Computed values

Q: What does DFT-PBE give for TiSnO4 [I-4m2]?
A: The density is 4.896 g/cm³, the mean distance to the nearest neighbour is 2.002 Å, the mean distance from Sn to its 6 nearest neighbours is 2.068 Å and the mean distance from Ti to its 6 nearest neighbours is 1.996 Å.